DFT results

With r²SCAN on r²SCAN+rVV10 geometries, we obtain for a free-standing (100) film of 7 cation layers cut from rock salt (Fm-3m) MgO (3×3 cell, bare, doped with 1 Be for Mg per 79 Å² cell, dopants in the middle layers) (remark: not checked against measurements) a solution energy (taking up wurtzite BeO and giving off rock-salt MgO) of 1.744 eV per Be and an absolute value of the change in the vacuum potential jump on dopant incorporation of 0.32 eV.
Calculations on the etch step (*Ge)2(*GeH)Si(OH) + HF(g) + H2O(g) → (*Ge)2SiF(OH) + *GeH2 + H2O(g) (HF breaking the Si-Ge dimer bond, with H2O as the proton's relay) on slab of Si<sub>0.5</sub>Ge<sub>0.5</sub>(100) with OH and H bonded to the Si and Ge atoms of each dimer, respectively, on alternating sides of the row (1.22 nm² slab cell, reaction at the Si with starting bonds of 1.66 Å to O and 2.39, 2.39 and 2.46 Å to Ge, of which the 2.46 Å one is cleaved) with RPBE//r²SCAN+rVV10 (remark: not checked against measurements; one random arrangement of the alloy) yield a co-adsorption energy of the two reactant molecules (negative if bound) of -0.64 eV, a reaction energy ΔE<sub>r</sub> (free reactants → free products) of -0.79 eV, an energy of reaction for the most favourable site examined, with reactants and products at infinite separation of -0.85 eV, a reaction energy before product desorption (relative to isolated reactants) of -0.83 eV and an energy required to desorb the volatile reaction product of 0.04 eV.